Simulation summary

DFT (r2SCAN) predicts that a Ga atom (bonded to 5 O; 2.38 Å from the defect) at an O vacancy (charge 0; the missing O was bonded to 2 In and 1 Ga; nearest metals In at 1.7 Å, In at 2.3 Å, Ga at 2.4 Å, Ga at 3.1 Å and Zn at 3.5 Å) in In-Ga-Zn oxide (amorphous, 3:1:2 metal atomic ratio) (remark: not checked against measurements; a learned potential made the glass; it may ionize in a larger cell; with the core hole its sign may differ) has a Ga 1s binding energy shift without final-state effects, relative to the Ga average in the defect-free film of 0.18 eV and a Ga 1s binding energy shift in the initial-state approximation, relative to the same atom without the defect of 0.32 eV.
DFT (r2SCAN) gives a Ga atom (bonded to 5 O; to 4 O without the defect; 3.56 Å from the defect) at an O vacancy (charge +2; the missing O was bonded to 3 Ga; nearest metals Ga at 1.9 Å, Ga at 2.1 Å, Ga at 2.3 Å, Ga at 3.0 Å and Ga at 3.1 Å) in amorphous Ga2O3 (remark: not checked against measurements; a learned potential made the glass; includes a lasting rearrangement of the glass; without the cell's charged background, about 0.2 eV higher per unit of positive charge; with the core hole its sign may differ) a Ga 1s binding energy shift without final-state effects, relative to the Ga average in the defect-free film of 0.17 eV and a Ga 1s binding energy shift in the initial-state approximation, relative to the same atom without the defect of 0.14 eV.
DFT (r2SCAN) gives a Ga atom (bonded to 4 O; 3.24 Å from the defect) at interstitial H (charge -1; as H on metal; nearest metals Ga at 1.7 Å, Ga at 1.8 Å, Ga at 3.2 Å, Ga at 3.3 Å and Ga at 3.6 Å) in amorphous Ga-Zn oxide (Ga:Zn = 2:1) (remark: not checked against measurements; a learned potential made the glass; usually not the lowest form at this charge; includes a lasting rearrangement of the glass; without the cell's charged background, about 0.2 eV higher per unit of positive charge; with the core hole its sign may differ) a Ga 1s binding energy shift without final-state effects, relative to the Ga average in the defect-free film of -0.42 eV and a Ga 1s binding energy shift in the initial-state approximation, relative to the same atom without the defect of -0.11 eV.
DFT (r2SCAN) predicts that a Ga atom (neighbours O at 1.84, 1.85 and 1.92 Å; H at 1.58 Å; nearest metal Zn at 3.00 Å; 1.58 Å from the defect) at interstitial H (charge -1; as H on metal; nearest metals Ga at 1.6 Å, Zn at 2.1 Å, Ga at 2.7 Å, Ga at 3.1 Å and Ga at 3.2 Å) in In-Ga-Zn oxide (amorphous, 1:2:1 metal atomic ratio) (remark: not checked against measurements; a learned potential made the glass; usually not the lowest form at this charge; includes a lasting rearrangement of the glass; without the cell's charged background, about 0.2 eV higher per unit of positive charge; with the core hole its sign may differ) has a Ga 1s binding energy shift without final-state effects, relative to the Ga average in the defect-free film of -0.42 eV and a Ga 1s binding energy shift in the initial-state approximation, relative to the same atom without the defect of -0.39 eV.
DFT (r2SCAN) gives a Ga atom (bonded to 4 O; 3.59 Å from the defect) at interstitial H (charge +1; as a hydroxyl; nearest metals Zn at 2.4 Å, Zn at 2.5 Å, Zn at 2.5 Å, In at 2.7 Å and Ga at 2.9 Å) in amorphous InGaZnO4 (remark: not checked against measurements; a learned potential made the glass; without the cell's charged background, about 0.2 eV higher per unit of positive charge; with the core hole its sign may differ) a Ga 1s binding energy shift without final-state effects, relative to the Ga average in the defect-free film of 0.09 eV and a Ga 1s binding energy shift in the initial-state approximation, relative to the same atom without the defect of 0.26 eV.
DFT (r2SCAN) gives a Ga atom (with a share of the trapped electrons; neighbours O at 1.90, 1.92 and 1.92 Å; nearest metal Zn at 2.45 Å; 1.6 Å from the defect) at an O vacancy (charge 0; the missing O was bonded to 1 Ga and 2 Zn; nearest metals Zn at 1.6 Å, Ga at 1.6 Å, Zn at 2.2 Å, Zn at 2.6 Å and Ga at 3.3 Å) in In-Ga-Zn oxide (amorphous, 1:3:6 metal atomic ratio) (remark: not checked against measurements; a learned potential made the glass; with the core hole its sign may differ) a Ga 1s binding energy shift without final-state effects, relative to the Ga average in the defect-free film of 0.07 eV and a Ga 1s binding energy shift in the initial-state approximation, relative to the same atom without the defect of 0.12 eV.
DFT (r2SCAN) predicts that a Ga atom (bonded to 4 O; 3.61 Å from the defect) at interstitial H (charge +1; as a hydroxyl; nearest metals In at 2.6 Å, Ga at 2.6 Å, In at 2.7 Å, Ga at 2.7 Å and Ga at 3.0 Å) in In-Ga-Zn oxide (amorphous, 2:2:1 metal atomic ratio) (remark: not checked against measurements; a learned potential made the glass; without the cell's charged background, about 0.2 eV higher per unit of positive charge; with the core hole its sign may differ) has a Ga 1s binding energy shift without final-state effects, relative to the Ga average in the defect-free film of 0.18 eV and a Ga 1s binding energy shift in the initial-state approximation, relative to the same atom without the defect of 0.05 eV.
DFT (r2SCAN) gives a Ga atom (neighbours O at 1.82, 1.84 and 1.94 Å; H at 1.56 Å; nearest metal In at 3.05 Å; 1.56 Å from the defect) at interstitial H (charge -1; as H on metal; nearest metals Ga at 1.6 Å, Ga at 2.1 Å, Ga at 3.1 Å, In at 3.2 Å and In at 3.2 Å) in amorphous In-Ga-Zn oxide (In:Ga:Zn = 3:1:1) (remark: not checked against measurements; a learned potential made the glass; usually not the lowest form at this charge; without the cell's charged background, about 0.2 eV higher per unit of positive charge; with the core hole its sign may differ) a Ga 1s binding energy shift without final-state effects, relative to the Ga average in the defect-free film of -0.51 eV and a Ga 1s binding energy shift in the initial-state approximation, relative to the same atom without the defect of -0.76 eV.
DFT (r2SCAN) predicts that a Ga atom (bonded to 4 O; to 5 O without the defect; 2.46 Å from the defect) at an O vacancy holding two H (charge +2; as one H on metal and a hydroxyl; the missing O was bonded to 1 In and 2 Ga; nearest metals Ga at 2.0 Å, In at 2.0 Å, Ga at 2.5 Å, Zn at 3.5 Å and Ga at 3.5 Å) in In-Ga-Zn oxide (amorphous, 2:3:1 metal atomic ratio) (remark: not checked against measurements; a learned potential made the glass; without the cell's charged background, about 0.2 eV higher per unit of positive charge; with the core hole its sign may differ) has a Ga 1s binding energy shift without final-state effects, relative to the Ga average in the defect-free film of -0.13 eV and a Ga 1s binding energy shift in the initial-state approximation, relative to the same atom without the defect of 0.32 eV.
DFT (r2SCAN) predicts that a Ga atom (bonded to 5 O; 3.99 Å from the defect) at interstitial H (charge +1; as a hydroxyl; nearest metals Ga at 2.4 Å, Ga at 2.5 Å, In at 2.5 Å, Ga at 2.8 Å and Ga at 2.9 Å) in indium gallium oxide (amorphous, 1 In per 5 Ga) (remark: not checked against measurements; a learned potential made the glass; without the cell's charged background, about 0.2 eV higher per unit of positive charge; with the core hole its sign may differ) has a Ga 1s binding energy shift without final-state effects, relative to the Ga average in the defect-free film of 0.06 eV and a Ga 1s binding energy shift in the initial-state approximation, relative to the same atom without the defect of 0.14 eV.
DFT (r2SCAN) gives a Ga atom (bonded to 4 O; 2.76 Å from the defect) at an O vacancy holding two H (charge 0; as two H on metals; the missing O was bonded to 1 In, 1 Ga and 1 Zn; nearest metals Zn at 1.5 Å, Ga at 2.0 Å, In at 2.2 Å, Ga at 2.8 Å and Zn at 3.7 Å) in In-Ga-Zn oxide (amorphous, 2:1:1 metal atomic ratio) (remark: not checked against measurements; a learned potential made the glass; with the core hole its sign may differ) a Ga 1s binding energy shift without final-state effects, relative to the Ga average in the defect-free film of 0.34 eV and a Ga 1s binding energy shift in the initial-state approximation, relative to the same atom without the defect of -0.08 eV.
DFT (r2SCAN) gives a Ga atom (bonded to 5 O; 2.95 Å from the defect) at an O vacancy holding two H (charge 0; as two H on metals; the missing O was bonded to 1 In and 2 Ga; nearest metals Ga at 1.9 Å, Ga at 2.0 Å, In at 2.2 Å, In at 3.2 Å and Ga at 3.2 Å) in indium gallium oxide (amorphous, 1 In per 1 Ga) (remark: not checked against measurements; a learned potential made the glass; with the core hole its sign may differ) a Ga 1s binding energy shift without final-state effects, relative to the Ga average in the defect-free film of -0.16 eV and a Ga 1s binding energy shift in the initial-state approximation, relative to the same atom without the defect of -0.04 eV.
DFT (r2SCAN) predicts that a Ga atom (bonded to 5 O; 3.71 Å from the defect) at an O vacancy (charge +2; the missing O was bonded to 2 Ga and 1 Zn; nearest metals Ga at 2.0 Å, Zn at 2.4 Å, Ga at 2.9 Å, Ga at 3.0 Å and Ga at 3.1 Å) in gallium zinc oxide (amorphous, 5 Ga per 1 Zn) (remark: not checked against measurements; a learned potential made the glass; includes a lasting rearrangement of the glass; without the cell's charged background, about 0.2 eV higher per unit of positive charge; with the core hole its sign may differ) has a Ga 1s binding energy shift without final-state effects, relative to the Ga average in the defect-free film of 0.06 eV and a Ga 1s binding energy shift in the initial-state approximation, relative to the same atom without the defect of -0.24 eV.
DFT (r2SCAN) gives a Ga atom (bonded to 4 O and 1 H; to 4 O without the defect; 1.73 Å from the defect) at an O vacancy holding one H (charge -1; as H on metal; the missing O was bonded to 1 In, 1 Ga and 2 Zn; nearest metals Zn at 2.1 Å, In at 2.3 Å, Zn at 2.3 Å, Ga at 2.5 Å and Ga at 3.4 Å) in amorphous In-Ga-Zn oxide (In:Ga:Zn = 1:1:2) (remark: not checked against measurements; a learned potential made the glass; metals trap two of the electrons, and in HSE06 such forms are almost never as stable as charge +1; includes a lasting rearrangement of the glass; without the cell's charged background, about 0.2 eV higher per unit of positive charge; with the core hole its sign may differ) a Ga 1s binding energy shift without final-state effects, relative to the Ga average in the defect-free film of 0.43 eV and a Ga 1s binding energy shift in the initial-state approximation, relative to the same atom without the defect of 0.05 eV.
DFT (r2SCAN) predicts that a Ga atom (bonded to 5 O; 3.61 Å from the defect) at an O vacancy (charge 0; the missing O was bonded to 1 In and 3 Ga; nearest metals In at 1.8 Å, Ga at 1.9 Å, Ga at 2.3 Å, Ga at 2.3 Å and Ga at 3.2 Å) in indium gallium oxide (amorphous, 1 In per 2 Ga) (remark: not checked against measurements; a learned potential made the glass; with the core hole its sign may differ) has a Ga 1s binding energy shift without final-state effects, relative to the Ga average in the defect-free film of -0.25 eV and a Ga 1s binding energy shift in the initial-state approximation, relative to the same atom without the defect of -0.14 eV.
DFT (r2SCAN) predicts that a Ga atom (neighbours O at 1.82, 1.87, 1.91 and 1.96 Å; nearest metal Zn at 2.85 Å; 2.78 Å from the defect) at an O vacancy (charge +2; the missing O was bonded to 1 In and 2 Ga; nearest metals Ga at 2.6 Å, In at 2.7 Å, Ga at 2.8 Å, Zn at 3.3 Å and Ga at 3.3 Å) in In-Ga-Zn oxide (amorphous, 2:1:2 metal atomic ratio) (remark: not checked against measurements; a learned potential made the glass; without the cell's charged background, about 0.2 eV higher per unit of positive charge; with the core hole its sign may differ) has a Ga 1s binding energy shift without final-state effects, relative to the Ga average in the defect-free film of 0.75 eV and a Ga 1s binding energy shift in the initial-state approximation, relative to the same atom without the defect of 0.41 eV.